When one extra Ti atom in titanium monosilicide (TiSi) (space group Pnma, no. 62) (occupying a Si site after displacing its Si atom) is calculated with r²SCAN + dilute-defect thermodynamics (remark: not checked against measurements; it's magnetic in only some functionals), the effective defect formation energy in the stoichiometric compound at low temperature is 6.00 eV.